MgIr3 [I4/mmm, tetragonal], neutral magnesium vacancy, 32-atom cell / HSE06 / DOS within ~0.4 eV of EF 0.547 states/eV per atom